Crystal & Space group & Case & Functional & Remark & Result \\
\hline
gas-phase dissociative ionization e⁻ + YCp2 → YCp + Cp⁺ + 2 e⁻ & - & - & ωB97M-V//ωB97X-D3(BJ) & not checked against measurements; a ground state's spin is unsure & thermochemical threshold energy at 0 K 12.42 eV \\
amorphous AlN & - & one Kr atom & transition-state theory on rev-vdW-DF2 on r2SCAN+rVV10 geometries & not checked against measurements; a learned potential made the glass; uncertain by an order of magnitude or more; a real film may be far more permeable; in some cells a lower path may be missing, or the gas only turns or shifts at the saddle & log10 of the permeability in mol/(m s Pa) (dilute gas, 25 °C, median over 5 cells) -158.7; log10 of the permeability in mol/(m s Pa) (dilute gas, 200 °C, median over 5 cells) -105.5; log10 of the permeability in mol/(m s Pa) (dilute gas, 400 °C, median over 5 cells) -78.5 \\
reaction Ti(NH$_{2}$)F$_{2}$* + H* → Ti(NH$_{2}$)F* + HF* on the N/Ti-terminated TiN(100) surface & - & - & harmonic transition-state theory on RPBE//rev-vdW-DF2 & freeing the products takes more than this barrier; a reactant or product has no intact minimum & log10 of the forward rate constant in s⁻¹ (200 °C, per site at unit coverages) -4.9; log10 of the forward rate constant in s⁻¹ (300 °C, per site at unit coverages) -1.8; log10 of the forward rate constant in s⁻¹ (400 °C, per site at unit coverages) 0.4 \\
MoP & P$\bar{6}$m2, #187 & WC structure, under uniaxial tensile stress along [2$\bar{1}$$\bar{1}$0] & r2SCAN meta-GGA & - & volume change (at 15% tensile strain) 6.0 %; volume change (at 17.5% tensile strain) 6.1 %; volume change (at 20% tensile strain) 6.1 %; volume change (at 22.5% tensile strain) 5.9 %; volume change (at 25% tensile strain) 4.2 % \\